DFT results

Crystal  System  Theory  Remark  Change in electron Schottky barrier height on polarization reversal (P away from minus toward the electrode) [eV]
short-circuited W(110)/Pca2_1-Hf0.5Zr0.5O2(001)/W(110) heterostructure  8 cation layers thick, ordered alloy under -1% biaxial strain, bcc W strained to match the film, abrupt interfaces, single domain, polarization relative to cubic fluorite  PBEsol with a finer k-mesh on r²SCAN+rVV10 geometries  the same calculation in r2SCAN+rVV10 missed its lab check; includes any change in the interface's bonding  -0.37
MFM capacitor at 0 V (ferroelectric: Pca21 Hf0.5Zr0.5O2 (001), both electrodes: Si-terminated CoSi2 (001))  8 cation planes thick, ordered alloy, fluorite-type CoSi2 strained to fit the film, abrupt single-domain model, polarization counted from cubic fluorite, with 1/2 O removed and 1/2 F added for each outermost cation at its top interface, at the bottom electrode  PBEsol with a finer k-mesh on r²SCAN+rVV10 geometries  the same calculation in r2SCAN+rVV10 missed its lab check; the electrode is strained by up to 5.1%; includes any change in the interface's bonding  0.07